Relaxed structures from a DFT study of these cases:
- MoCl5 adsorbed on a full inhibitor layer of 1,2-ethanedithiol (bound by ethanedithiol → C2H5S2* + ½ H2; 3.4 per nm²) on bare W(110)
- the reaction MoCl5 → MoCl4* + Cl* at a full inhibitor layer of 1,2-ethanedithiol (bound by ethanedithiol → C2H5S2* + ½ H2; 3.4 per nm²) on bare W(110)
- MoCl5 adsorbed on a full inhibitor layer of 1,2-ethanedithiol (bound by ethanedithiol → C2H5S2* + ½ H2; 3.4 per nm²), less one molecule per cell, on bare W(110)
- the reaction MoCl5 → MoCl4* + Cl* at a full inhibitor layer of 1,2-ethanedithiol (bound by ethanedithiol → C2H5S2* + ½ H2; 3.4 per nm²), less one molecule per cell, on bare W(110)

They can include metastable forms and reference structures, such as a clean host or a free molecule. Learned potentials proposed many of the starting structures, and made any amorphous part.

A slab (C10Cl5H25MoS10W84, net moment 2.1 μB), relaxed in r2SCAN+rVV10 with the first 42 atoms held:
135
Lattice="12.9382 0 0 -5.9863 11.47 0 0 0 27.5" pbc="T T F"
W 3.862 0.273 6
W 11.586 0.819 6
W 6.373 1.365 6
W 1.159 1.912 6
W 8.883 2.458 6
W 3.669 3.004 6
W -1.545 3.55 6
W 6.179 4.096 6
W 0.965 4.643 6
W 8.69 5.189 6
W 3.476 5.735 6
W -1.738 6.281 6
W 5.986 6.827 6
W 0.772 7.374 6
W 8.497 7.92 6
W 3.283 8.466 6
W -1.931 9.012 6
W 5.793 9.558 6
W 0.579 10.104 6
W -4.635 10.651 6
W 3.09 11.197 6
W 0 0 8.235
W 7.724 0.546 8.235
W 2.51 1.092 8.235
W 10.235 1.639 8.235
W 5.021 2.185 8.235
W -0.193 2.731 8.235
W 7.531 3.277 8.235
W 2.317 3.823 8.235
W 10.042 4.37 8.235
W 4.828 4.916 8.235
W -0.386 5.462 8.235
W 7.338 6.008 8.235
W 2.124 6.554 8.235
W -3.09 7.101 8.235
W 4.635 7.647 8.235
W -0.579 8.193 8.235
W 7.145 8.739 8.235
W 1.931 9.285 8.235
W -3.283 9.832 8.235
W 4.441 10.378 8.235
W -0.772 10.924 8.235
W 3.664 3.021 10.437
W 3.869 0.275 10.453
W 11.578 0.83 10.472
W 6.382 1.366 10.475
W 1.169 1.903 10.455
W 8.876 2.46 10.473
W -1.529 3.544 10.466
W 6.164 4.096 10.457
W 0.954 4.637 10.46
W 8.686 5.18 10.483
W 3.485 5.733 10.469
W -1.743 6.281 10.461
W 5.992 6.844 10.496
W 0.765 7.367 10.476
W 8.497 7.918 10.493
W 3.286 8.467 10.487
W -1.943 9.01 10.464
W 5.793 9.551 10.498
W 0.592 10.098 10.466
W -4.657 10.629 10.466
W 3.101 11.194 10.473
W 0.077 0.041 12.632
W 2.547 1.082 12.566
W 5.049 2.166 12.621
W 10.05 4.353 12.647
W 7.284 5.975 12.615
W 2.109 6.528 12.61
W -0.599 8.138 12.638
W -3.225 9.832 12.647
W 7.647 0.556 12.671
W 10.27 1.635 12.665
W -0.164 2.706 12.701
W 7.54 3.291 12.698
W 2.364 3.796 12.655
W 4.819 4.944 12.681
W -0.375 5.414 12.688
W -3.06 7.098 12.674
W 4.591 7.692 12.749
W 1.926 9.322 12.652
W 4.392 10.395 12.687
W -0.786 10.921 12.676
W 7.15 8.756 12.818
S 1.016 7.714 14.423
S 8.224 7.182 14.506
S 6.232 1.41 14.595
S 10.031 0.311 14.741
S 8.835 3.818 14.681
S -0.118 4.069 14.71
S -1.864 10.094 14.704
S 7.294 10.346 14.7
S 3.512 3.946 14.77
H 2.233 9.925 14.763
H 3.295 0.881 15.21
S 4.452 7.702 15.234
H 9.197 2.737 15.442
C 1.903 9.054 15.379
H -4.486 10.32 15.411
H 6.837 2.288 15.48
H -1.192 3.924 15.544
H 12.087 1.26 15.646
H 6.566 5.786 15.588
H 2.192 5.861 15.593
C 3.926 0.152 15.738
H 4.218 6.446 15.676
C 2.381 4.849 15.943
C 7.575 6.07 15.89
C 11.425 0.456 15.978
C 5.257 0.742 16.082
H 1.136 9.447 16.054
C 1.076 4.124 16.155
C 8.43 4.873 16.173
Cl -1.682 6.768 16.16
C 3.058 8.499 16.173
C 6.19 10.634 16.161
H 5.545 9.765 16.27
H 1.225 3.078 16.437
H 5.909 0.03 16.588
H 9.392 5.144 16.605
H 5.136 1.636 16.7
H 3.521 9.315 16.731
H -2.556 11.287 16.656
H 7.903 4.192 16.848
H 7.554 6.723 16.766
H 10.939 0.745 16.913
H 0.501 4.651 16.921
H 2.892 4.891 16.911
H 2.708 7.755 16.892
H 6.878 10.667 17.01
Cl -3.757 8.885 17.643
Mo -1.616 7.842 18.161
Cl 0.565 6.888 18.485
Cl -0.724 9.907 18.575
Cl -2.531 6.647 19.836

A slab (C10Cl5H25MoS10W84, net moment 1.8 μB), relaxed in r2SCAN+rVV10 with the first 42 atoms held:
135
Lattice="12.9382 0 0 -5.9863 11.47 0 0 0 27.5" pbc="T T F"
W 3.862 0.273 6
W 11.586 0.819 6
W 6.373 1.365 6
W 1.159 1.912 6
W 8.883 2.458 6
W 3.669 3.004 6
W -1.545 3.55 6
W 6.179 4.096 6
W 0.965 4.643 6
W 8.69 5.189 6
W 3.476 5.735 6
W -1.738 6.281 6
W 5.986 6.827 6
W 0.772 7.374 6
W 8.497 7.92 6
W 3.283 8.466 6
W -1.931 9.012 6
W 5.793 9.558 6
W 0.579 10.104 6
W -4.635 10.651 6
W 3.09 11.197 6
W 0 0 8.235
W 7.724 0.546 8.235
W 2.51 1.092 8.235
W 10.235 1.639 8.235
W 5.021 2.185 8.235
W -0.193 2.731 8.235
W 7.531 3.277 8.235
W 2.317 3.823 8.235
W 10.042 4.37 8.235
W 4.828 4.916 8.235
W -0.386 5.462 8.235
W 7.338 6.008 8.235
W 2.124 6.554 8.235
W -3.09 7.101 8.235
W 4.635 7.647 8.235
W -0.579 8.193 8.235
W 7.145 8.739 8.235
W 1.931 9.285 8.235
W -3.283 9.832 8.235
W 4.441 10.378 8.235
W -0.772 10.924 8.235
W 11.564 0.82 10.441
W 1.133 1.941 10.42
W -1.554 3.553 10.442
W 6 6.83 10.442
W 0.598 10.081 10.43
W 3.876 0.296 10.45
W 6.391 1.361 10.501
W 8.876 2.475 10.469
W 3.671 3.003 10.465
W 6.155 4.053 10.505
W 0.948 4.656 10.477
W 8.69 5.19 10.479
W 3.462 5.719 10.493
W -1.736 6.285 10.467
W 0.791 7.367 10.482
W 8.497 7.923 10.501
W 3.294 8.456 10.505
W -1.946 9.023 10.454
W 5.799 9.554 10.498
W -4.64 10.64 10.462
W 3.092 11.172 10.512
W 2.46 1.072 12.526
W 0.048 0.005 12.635
W 7.778 0.572 12.593
W -0.198 2.661 12.602
W 10.062 4.393 12.602
W 4.856 5.006 12.616
W 7.267 5.95 12.607
W 4.623 7.639 12.623
W -0.613 8.151 12.619
W -3.217 9.887 12.61
W -0.651 10.848 12.605
W 10.272 1.654 12.661
W 2.312 3.786 12.733
W -0.424 5.47 12.705
W -3.125 7.13 12.746
W 7.549 3.273 12.85
W 2.072 6.476 12.782
W 7.169 8.771 12.759
W 1.875 9.199 12.846
W 4.452 10.467 12.777
W 5 2.121 12.88
S 3.749 0.136 14.295
S 3.966 3.653 14.428
S 3.695 8.866 14.401
S 8.1 7.084 14.489
S 1.012 3.165 14.639
Cl 0.978 10.734 14.577
S 8.998 3.935 14.681
S 10.123 0.549 14.822
S 6.529 2.19 14.815
Cl -1.987 8.319 14.779
S 7.308 10.433 14.755
Mo 0.35 7.353 14.857
Cl 2.37 6.205 15.307
H -4.396 10.557 15.318
H 9.317 2.826 15.409
H 0.626 4.215 15.423
Cl -1.031 5.413 15.446
H 6.104 3.305 15.493
H -0.77 1.621 15.553
H 2.107 1.313 15.761
C 11.563 0.82 15.969
C 2.007 2.37 15.993
C 3.343 3.061 16.109
H 5.905 8.25 16.145
C 8.419 4.858 16.21
C 8.473 6.353 16.171
C 3.822 8.838 16.239
H 4.782 6.911 16.286
C 6.408 11.078 16.281
H 7.404 4.495 16.375
H -3.472 6.735 16.403
H 4.119 2.38 16.465
C 4.972 7.932 16.618
H 2.861 8.475 16.605
H 3.946 9.873 16.553
H 3.298 3.961 16.721
H 5.84 10.271 16.732
H 11.09 1.173 16.891
H 1.409 2.51 16.896
H 7.739 6.783 16.856
H 9.077 4.472 16.991
H -5.711 11.333 16.959
Cl 0.417 8.34 17.084
H -1.781 10.351 17.449
H 0.387 11.458 17.576
C -1.685 11.334 17.896
C 5.482 0.464 17.968
H 3.403 0.326 18.295
H 5.603 1.439 18.429
S 5.291 7.972 18.409
H 4.064 7.573 18.787

A slab (C8Cl5H20MoS8W84, net moment 0.9 μB), relaxed in r2SCAN+rVV10 with the first 42 atoms held:
126
Lattice="12.9382 0 0 -5.9863 11.47 0 0 0 25" pbc="T T F"
W 3.862 0.273 6
W 11.586 0.819 6
W 6.373 1.365 6
W 1.159 1.912 6
W 8.883 2.458 6
W 3.669 3.004 6
W -1.545 3.55 6
W 6.179 4.096 6
W 0.965 4.643 6
W 8.69 5.189 6
W 3.476 5.735 6
W -1.738 6.281 6
W 5.986 6.827 6
W 0.772 7.374 6
W 8.497 7.92 6
W 3.283 8.466 6
W -1.931 9.012 6
W 5.793 9.558 6
W 0.579 10.104 6
W -4.635 10.651 6
W 3.09 11.197 6
W 0 0 8.235
W 7.724 0.546 8.235
W 2.51 1.092 8.235
W 10.235 1.639 8.235
W 5.021 2.185 8.235
W -0.193 2.731 8.235
W 7.531 3.277 8.235
W 2.317 3.823 8.235
W 10.042 4.37 8.235
W 4.828 4.916 8.235
W -0.386 5.462 8.235
W 7.338 6.008 8.235
W 2.124 6.554 8.235
W -3.09 7.101 8.235
W 4.635 7.647 8.235
W -0.579 8.193 8.235
W 7.145 8.739 8.235
W 1.931 9.285 8.235
W -3.283 9.832 8.235
W 4.441 10.378 8.235
W -0.772 10.924 8.235
W 3.869 0.27 10.446
W 11.568 0.824 10.441
W 1.171 1.916 10.449
W 6.177 4.105 10.445
W -4.654 10.647 10.442
W 6.378 1.369 10.467
W 8.873 2.46 10.456
W 3.657 3.011 10.472
W -1.532 3.564 10.47
W 0.96 4.629 10.494
W 8.693 5.193 10.49
W 3.492 5.729 10.465
W -1.719 6.275 10.482
W 5.993 6.84 10.484
W 0.756 7.374 10.498
W 8.498 7.921 10.476
W 3.279 8.454 10.48
W -1.933 9.011 10.466
W 5.791 9.538 10.492
W 0.588 10.095 10.47
W 3.088 11.172 10.472
W 0.03 0.05 12.621
W 2.49 1.059 12.62
W 10.242 1.648 12.629
W -0.213 2.683 12.621
W 4.878 4.921 12.637
W 2.15 6.517 12.598
W -3.272 9.842 12.619
W -0.78 10.907 12.628
W 7.663 0.56 12.655
W 5.074 2.157 12.65
W 7.53 3.278 12.668
W 10.039 4.372 12.656
W 7.319 6.022 12.665
W -3.116 7.116 12.666
W 4.634 7.694 12.744
W -0.602 8.149 12.691
W 7.126 8.794 12.698
W 4.372 10.412 12.661
W 2.407 3.775 12.758
W -0.38 5.442 12.824
W 1.912 9.297 12.756
S -1.762 9.798 14.549
S 6.236 1.258 14.595
S 9.939 0.331 14.667
S 2.78 2.22 14.695
S 8.779 3.694 14.652
S -0.427 3.796 14.698
S 8.446 7.097 14.652
S 7.158 10.327 14.689
Cl 3.546 5.06 14.78
Cl 0.017 6.937 14.879
Mo 2.602 7.418 14.922
Cl 4.936 7.764 15.229
Cl 1.748 9.59 15.256
H 9.092 2.571 15.382
H -1.557 3.623 15.445
H -4.605 10.445 15.367
H 6.891 2.07 15.507
H 11.921 1.33 15.632
H 3.37 0.099 15.934
C 11.281 0.51 15.947
H 0.821 1.442 15.931
C 1.49 2.293 16.044
H 7.112 4.808 15.98
C -1.696 10.995 16.021
C 0.751 3.608 16.113
H 1.414 4.472 16.123
C 8.193 4.699 16.101
H -2.959 5.926 16.114
C 8.89 6.023 16.12
C 5.483 0.418 16.158
C 6.056 10.704 16.158
H 5.395 9.854 16.31
H 0.351 11.386 16.611
H 5.215 1.301 16.744
H 10.755 0.782 16.866
H -1.755 10.316 16.874
H 2.071 2.168 16.963
H 0.12 3.667 17.004
H 8.413 4.094 16.986
H 8.584 6.606 16.992
H 6.757 10.775 16.994
Cl 2.272 6.746 17.251

A slab (C8Cl5H20MoS8W84, net moment 0.1 μB), relaxed in r2SCAN+rVV10 with the first 42 atoms held:
126
Lattice="12.9382 0 0 -5.9863 11.47 0 0 0 25" pbc="T T F"
W 3.862 0.273 6
W 11.586 0.819 6
W 6.373 1.365 6
W 1.159 1.912 6
W 8.883 2.458 6
W 3.669 3.004 6
W -1.545 3.55 6
W 6.179 4.096 6
W 0.965 4.643 6
W 8.69 5.189 6
W 3.476 5.735 6
W -1.738 6.281 6
W 5.986 6.827 6
W 0.772 7.374 6
W 8.497 7.92 6
W 3.283 8.466 6
W -1.931 9.012 6
W 5.793 9.558 6
W 0.579 10.104 6
W -4.635 10.651 6
W 3.09 11.197 6
W 0 0 8.235
W 7.724 0.546 8.235
W 2.51 1.092 8.235
W 10.235 1.639 8.235
W 5.021 2.185 8.235
W -0.193 2.731 8.235
W 7.531 3.277 8.235
W 2.317 3.823 8.235
W 10.042 4.37 8.235
W 4.828 4.916 8.235
W -0.386 5.462 8.235
W 7.338 6.008 8.235
W 2.124 6.554 8.235
W -3.09 7.101 8.235
W 4.635 7.647 8.235
W -0.579 8.193 8.235
W 7.145 8.739 8.235
W 1.931 9.285 8.235
W -3.283 9.832 8.235
W 4.441 10.378 8.235
W -0.772 10.924 8.235
W 3.854 0.282 10.441
W 1.142 1.905 10.415
W 11.571 0.83 10.46
W 6.383 1.382 10.497
W 8.882 2.475 10.46
W 3.666 2.999 10.463
W -1.535 3.554 10.456
W 6.166 4.092 10.494
W 0.968 4.656 10.482
W 8.686 5.179 10.491
W 3.477 5.741 10.489
W -1.722 6.295 10.478
W 5.999 6.832 10.459
W 0.773 7.374 10.481
W 8.508 7.915 10.488
W 3.29 8.455 10.466
W -1.929 9.018 10.493
W 5.804 9.555 10.472
W 0.569 10.084 10.461
W -4.643 10.641 10.464
W 3.081 11.195 10.482
W 0.066 0.051 12.623
W 7.727 0.578 12.595
W 2.5 1.083 12.637
W 2.292 3.753 12.588
W 10.064 4.376 12.618
W 4.835 4.97 12.627
W 4.657 7.714 12.62
W -0.8 10.888 12.64
W 10.269 1.636 12.654
W 4.979 2.125 12.697
W -0.202 2.693 12.669
W -0.357 5.453 12.689
W 7.305 5.999 12.67
W 2.154 6.53 12.734
W -3.114 7.155 12.688
W 7.104 8.752 12.72
W 1.925 9.258 12.651
W -3.238 9.839 12.672
W 4.42 10.44 12.66
W 7.541 3.281 12.842
W -0.579 8.143 12.794
S 2.932 4.999 14.503
S 3.821 0.587 14.611
S 8.35 7.035 14.597
Cl 3.092 8.051 14.603
S 7.187 10.248 14.634
Cl 1.048 10.642 14.572
S 10.01 0.28 14.72
S 5.921 3.043 14.669
S 9.041 3.729 14.691
S -0.299 4 14.679
Mo -1.406 9.747 14.914
H 5.374 4.179 15.213
Cl -0.52 7.494 15.269
H 9.392 2.609 15.394
H -4.586 10.096 15.428
H -1.392 3.903 15.493
H 12.077 1.044 15.802
C 11.349 0.254 16.01
H 1.345 2.861 15.989
H 5.28 9.556 15.973
C 6.009 10.364 16.049
H 6.281 1.145 16.144
C 4.169 1.623 16.129
H 3.514 2.494 16.068
C 0.916 3.859 16.093
C 1.966 4.93 16.111
C 8.933 6.118 16.12
H -2.919 6.227 16.105
C 5.624 2.012 16.17
H 7.4 4.616 16.221
C 8.487 4.695 16.18
H 1.549 5.929 16.245
Cl -3.297 9.312 16.431
H 10.83 0.465 16.948
H 2.7 4.734 16.897
H 6.636 10.217 16.932
H 3.907 0.975 16.967
H 5.869 2.631 17.039
H 0.297 3.907 16.992
H 8.922 4.166 17.033
H 8.538 6.692 16.96
Cl -0.449 10.315 17.162

A slab (C8H20S8W84), relaxed in r2SCAN+rVV10 with the first 42 atoms held:
120
Lattice="12.9382 0 0 -5.9863 11.47 0 0 0 25" pbc="T T F"
W 3.862 0.273 6
W 11.586 0.819 6
W 6.373 1.365 6
W 1.159 1.912 6
W 8.883 2.458 6
W 3.669 3.004 6
W -1.545 3.55 6
W 6.179 4.096 6
W 0.965 4.643 6
W 8.69 5.189 6
W 3.476 5.735 6
W -1.738 6.281 6
W 5.986 6.827 6
W 0.772 7.374 6
W 8.497 7.92 6
W 3.283 8.466 6
W -1.931 9.012 6
W 5.793 9.558 6
W 0.579 10.104 6
W -4.635 10.651 6
W 3.09 11.197 6
W 0 0 8.235
W 7.724 0.546 8.235
W 2.51 1.092 8.235
W 10.235 1.639 8.235
W 5.021 2.185 8.235
W -0.193 2.731 8.235
W 7.531 3.277 8.235
W 2.317 3.823 8.235
W 10.042 4.37 8.235
W 4.828 4.916 8.235
W -0.386 5.462 8.235
W 7.338 6.008 8.235
W 2.124 6.554 8.235
W -3.09 7.101 8.235
W 4.635 7.647 8.235
W -0.579 8.193 8.235
W 7.145 8.739 8.235
W 1.931 9.285 8.235
W -3.283 9.832 8.235
W 4.441 10.378 8.235
W -0.772 10.924 8.235
W 3.103 11.187 10.449
W 3.862 0.273 10.459
W 11.575 0.825 10.467
W 6.373 1.373 10.475
W 1.168 1.916 10.472
W 8.876 2.46 10.466
W 3.661 3.006 10.471
W -1.534 3.552 10.472
W 6.166 4.112 10.466
W 0.96 4.646 10.483
W 8.693 5.189 10.495
W 3.47 5.732 10.47
W -1.727 6.283 10.472
W 5.989 6.837 10.475
W 0.768 7.356 10.47
W 8.5 7.915 10.481
W 3.288 8.463 10.471
W -1.934 9.003 10.473
W 5.801 9.552 10.48
W 0.587 10.091 10.459
W -4.649 10.657 10.455
W 7.669 0.522 12.645
W 4.878 4.932 12.624
W 2.14 6.542 12.634
W 4.615 7.646 12.629
W 1.906 9.265 12.604
W -3.282 9.858 12.62
W -0.772 10.908 12.615
W 0.042 0.059 12.651
W 2.499 1.096 12.675
W 10.257 1.615 12.656
W 5.08 2.168 12.673
W -0.231 2.703 12.662
W 7.538 3.276 12.684
W 2.394 3.841 12.684
W 10.052 4.369 12.65
W -0.358 5.497 12.718
W 7.317 6.026 12.718
W -3.11 7.105 12.686
W -0.584 8.166 12.701
W 7.095 8.759 12.694
W 4.368 10.367 12.67
S -1.714 9.601 14.477
S 6.355 1.159 14.599
S 8.84 3.635 14.65
S 7.09 10.197 14.646
S 9.856 0.216 14.685
S 2.894 2.506 14.677
S -0.315 4.05 14.668
S 8.489 7.054 14.707
H 9.171 2.507 15.365
H -4.731 10.302 15.432
H -1.402 3.846 15.479
H 6.997 1.936 15.558
H 3.791 0.049 15.83
H 0.866 1.747 15.827
H 11.869 0.99 15.855
H 1.641 4.717 15.909
H 5.166 9.473 15.909
H 0.759 10.653 15.946
C -1.406 10.769 15.927
C 11.17 0.168 16.028
C 1.578 2.553 16.018
H -2.833 5.841 16.042
C 5.869 10.297 16.044
C -0.045 11.394 15.991
C 0.922 3.908 16.052
C 8.312 4.631 16.13
H 7.229 4.745 16.054
C 9.02 5.951 16.123
H -1.58 10.157 16.816
H 6.042 0.516 16.906
H 6.463 10.133 16.948
H 10.627 0.337 16.962
H 2.115 2.356 16.95
H 8.567 4.019 17.001
H 0.346 4.08 16.965
H 8.782 6.523 17.023

A slab (C8H20S8W84), relaxed in r2SCAN+rVV10 with the first 42 atoms held:
120
Lattice="12.9382 0 0 -5.9863 11.47 0 0 0 25" pbc="T T F"
W 3.862 0.273 6
W 11.586 0.819 6
W 6.373 1.365 6
W 1.159 1.912 6
W 8.883 2.458 6
W 3.669 3.004 6
W -1.545 3.55 6
W 6.179 4.096 6
W 0.965 4.643 6
W 8.69 5.189 6
W 3.476 5.735 6
W -1.738 6.281 6
W 5.986 6.827 6
W 0.772 7.374 6
W 8.497 7.92 6
W 3.283 8.466 6
W -1.931 9.012 6
W 5.793 9.558 6
W 0.579 10.104 6
W -4.635 10.651 6
W 3.09 11.197 6
W 0 0 8.235
W 7.724 0.546 8.235
W 2.51 1.092 8.235
W 10.235 1.639 8.235
W 5.021 2.185 8.235
W -0.193 2.731 8.235
W 7.531 3.277 8.235
W 2.317 3.823 8.235
W 10.042 4.37 8.235
W 4.828 4.916 8.235
W -0.386 5.462 8.235
W 7.338 6.008 8.235
W 2.124 6.554 8.235
W -3.09 7.101 8.235
W 4.635 7.647 8.235
W -0.579 8.193 8.235
W 7.145 8.739 8.235
W 1.931 9.285 8.235
W -3.283 9.832 8.235
W 4.441 10.378 8.235
W -0.772 10.924 8.235
W 1.154 1.92 10.435
W 0.6 10.097 10.438
W 3.875 0.284 10.475
W 11.578 0.828 10.468
W 6.38 1.354 10.491
W 8.882 2.468 10.463
W 3.673 2.999 10.478
W -1.535 3.556 10.469
W 6.16 4.099 10.48
W 0.97 4.653 10.49
W 8.687 5.192 10.497
W 3.473 5.738 10.468
W -1.739 6.276 10.461
W 5.988 6.831 10.479
W 0.749 7.375 10.458
W 8.503 7.911 10.477
W 3.285 8.455 10.469
W -1.933 9.013 10.474
W 5.806 9.55 10.474
W -4.634 10.655 10.475
W 3.092 11.197 10.465
W 0.041 0.061 12.641
W 7.707 0.529 12.625
W 2.528 1.125 12.65
W 10.279 1.635 12.642
W 2.335 3.795 12.644
W 4.629 7.683 12.629
W -0.588 8.171 12.616
W 1.885 9.268 12.606
W -3.292 9.78 12.63
W -0.183 2.717 12.687
W 7.542 3.243 12.662
W 10.057 4.361 12.666
W 4.853 4.942 12.651
W -0.383 5.486 12.708
W 7.318 6.027 12.712
W 2.125 6.587 12.673
W -3.094 7.126 12.698
W 7.086 8.765 12.703
W 4.362 10.359 12.655
W -0.739 10.901 12.665
W 5.066 2.218 12.759
S -2.395 11.276 14.362
S 3.025 5.298 14.493
S 9.757 0.225 14.602
S 8.819 3.621 14.645
S 7.005 10.217 14.647
S -0.234 4.054 14.692
S 8.49 7.059 14.709
S 5.274 2.516 15.234
H 9.202 2.532 15.382
H -4.848 10.311 15.483
H -1.278 3.929 15.579
H 4.053 2.886 15.705
H 6.174 0.395 15.761
H 1.594 2.986 15.802
H 5.052 9.486 15.847
H 11.709 1.014 15.858
C 11.02 0.177 16.005
C 1.078 3.924 16.029
H 7.218 4.756 16.026
H -2.832 5.82 16.026
C 5.742 10.317 16.011
C 4.069 0.115 16.14
C 8.299 4.63 16.112
C 2.029 5.087 16.088
C 9.024 5.941 16.114
C 5.332 0.939 16.198
H 1.516 6.041 16.219
H 3.22 0.611 16.616
H -1.761 10.598 16.58
H 10.449 0.317 16.927
H 2.76 4.948 16.889
H 6.309 10.152 16.931
H 0.517 3.826 16.964
H 8.532 4.015 16.987
H 8.796 6.508 17.021
H 5.568 1.211 17.23

A slab (C8Cl5H20MoS8W84, net moment 0.8 μB), relaxed in r2SCAN+rVV10 with the first 42 atoms held:
126
Lattice="12.9382 0 0 -5.9863 11.47 0 0 0 25" pbc="T T F"
W 3.862 0.273 6
W 11.586 0.819 6
W 6.373 1.365 6
W 1.159 1.912 6
W 8.883 2.458 6
W 3.669 3.004 6
W -1.545 3.55 6
W 6.179 4.096 6
W 0.965 4.643 6
W 8.69 5.189 6
W 3.476 5.735 6
W -1.738 6.281 6
W 5.986 6.827 6
W 0.772 7.374 6
W 8.497 7.92 6
W 3.283 8.466 6
W -1.931 9.012 6
W 5.793 9.558 6
W 0.579 10.104 6
W -4.635 10.651 6
W 3.09 11.197 6
W 0 0 8.235
W 7.724 0.546 8.235
W 2.51 1.092 8.235
W 10.235 1.639 8.235
W 5.021 2.185 8.235
W -0.193 2.731 8.235
W 7.531 3.277 8.235
W 2.317 3.823 8.235
W 10.042 4.37 8.235
W 4.828 4.916 8.235
W -0.386 5.462 8.235
W 7.338 6.008 8.235
W 2.124 6.554 8.235
W -3.09 7.101 8.235
W 4.635 7.647 8.235
W -0.579 8.193 8.235
W 7.145 8.739 8.235
W 1.931 9.285 8.235
W -3.283 9.832 8.235
W 4.441 10.378 8.235
W -0.772 10.924 8.235
W 3.675 3.028 10.449
W 6.201 4.102 10.439
W 0.585 10.102 10.449
W 3.85 0.283 10.458
W 11.579 0.817 10.459
W 6.382 1.363 10.454
W 1.175 1.913 10.456
W 8.884 2.454 10.457
W -1.528 3.555 10.465
W 0.952 4.663 10.481
W 8.697 5.198 10.494
W 3.477 5.747 10.463
W -1.73 6.272 10.473
W 5.984 6.817 10.503
W 0.756 7.385 10.485
W 8.487 7.909 10.488
W 3.277 8.442 10.485
W -1.948 9.009 10.473
W 5.784 9.531 10.495
W -4.651 10.658 10.458
W 3.093 11.162 10.474
W 0.072 0.057 12.648
W 7.656 0.545 12.645
W 10.272 1.605 12.628
W 5.082 2.138 12.616
W -0.202 2.7 12.64
W 7.592 3.25 12.613
W 2.365 3.848 12.634
W 10.065 4.357 12.644
W 4.907 4.862 12.639
W -0.648 8.181 12.604
W -3.293 9.866 12.626
W -0.804 10.93 12.611
W 2.525 1.154 12.683
W 2.078 6.567 12.691
W -3.13 7.116 12.693
W 7.073 8.744 12.673
W 1.886 9.31 12.75
W 4.371 10.362 12.661
W -0.394 5.457 12.769
W 7.35 6.03 12.778
W 4.562 7.628 12.782
S -1.736 9.738 14.508
S 6.254 1.276 14.59
S 8.912 3.597 14.647
S 7.15 10.177 14.646
S 9.982 0.271 14.68
S -0.509 3.779 14.741
S 2.891 2.8 14.781
Mo 3.488 5.351 14.822
S 8.629 7.055 14.788
Cl 5.878 4.885 14.948
Cl 1.268 6.378 15.019
Cl 1.644 9.46 15.087
Cl 4.422 7.59 15.24
H 9.249 2.423 15.277
H -1.671 3.563 15.404
H -4.635 10.209 15.375
H 6.844 2.146 15.491
H 3.429 0.187 15.677
H 12.05 1.122 15.675
H -2.448 5.86 15.744
H 1.173 1.475 15.779
C -1.699 11.023 15.903
C 11.343 0.341 15.956
C 9.442 5.944 16.044
C 5.531 0.365 16.097
C 1.594 2.442 16.062
C 6.02 10.47 16.101
C 8.802 4.601 16.23
H 5.299 9.655 16.15
C 0.543 3.492 16.26
H 7.757 4.666 16.527
H 0.379 11.247 16.478
H 0.982 4.437 16.569
H 5.314 1.198 16.774
H -1.896 10.44 16.807
H 10.835 0.613 16.886
H 2.169 2.347 16.987
H -0.183 3.17 17.011
H 9.345 3.994 16.96
H 9.385 6.509 16.978
H 6.683 10.422 16.968
Cl 3.464 5.01 17.255
